alpha-aluminum oxide (R$\bar{3}$c, rhombohedral), C dopant on an O site adjacent to an O-site vacancy (C$_{\mathrm{O}}$–V$_{\mathrm{O}}$), charge +1, spin 1/2, about C1 symmetry, nucleus: Al with 5 O at 1.88 to 2.02 Å and 1 C at 1.99 Å, 1.99 Å from the atom with the most spin / HSE06 (remark: the isotropic part lacks core polarization) / principal ²⁷Al hyperfine value (smallest in size): 30.0 MHz / principal ²⁷Al hyperfine value (middle in size): 30.3 MHz / principal ²⁷Al hyperfine value (largest in size): 47.5 MHz